Simulation summary

We ran PBEsol+D3(BJ) on an atomically thin sheet of Sb2Te3 (space group R-3m, rhombohedral) (number of layers: 3) and found that its ionization potential (IP) is 4.47 eV.
When the (10-10) surface of 2H delafossite GaCuO2 (13.1 Å thick layer) is calculated with r2SCAN+D3(BJ)-ATM, the electron affinity is 4.02 eV.